DFT results

m-HfO2(001)/a-SiO2 heterostructure, Hf atom (bonded to 5 O at 1.97 to 2.29 Å; 1.9 Å from the defect's centre; 1.1 Å into the monoclinic HfO2 from the interface) at an O vacancy (charge +1; spin moment 1 μB; 0.7 Å into the monoclinic HfO2 from the interface) in a stack by HSE06 (remark: one small model of the interface) → intrinsic-atomic-orbital (IAO) charge of Hf (ground state) 1.43 e